Calculated properties

formula  space group  system  method  remark  volume [Å³/atom]
Y2RuNiZn  Imm2  +1% (001) biaxial strain  DFT-r2SCAN  -  19.3
Ga5AlN4P2  P3m1  -  DFT-r2SCAN  -  13.9
LiIrS2  P6_3/mmc  -  PET-OMAD-S (machine-learned potential)  -  16.4
InAl3P4  Amm2  at 1.5 GPa  DFT-r2SCAN  -  21.3
CdInGaSe2Te2  C2  external pressure of 2 GPa  HSEsol  -  28.6
V2NbNi  P4/mmm  -  DFT-PBEsol  -  13.6
Pb4SSe2Te  P4/mmm  -0.5% biaxial strain in the (001) plane  DFT-r2SCAN  -  30.0
TaNb3C3  R3m  -  optB86b-vdW  -  12.4
MgZn2SSe2  P3m1  -  PBE0  -  18.5
γ-MoC  -  +2% (0001) biaxial strain  TM  -  10.6
ordered Mg0.4Hg0.2Zn0.4Se  R3m  uniaxial [11-20] strain of +2%  DFT-PBEsol  -  25.2
V4In3  P6/mmm  -  DFT-HSE06  not the ground state; doubtful  17.4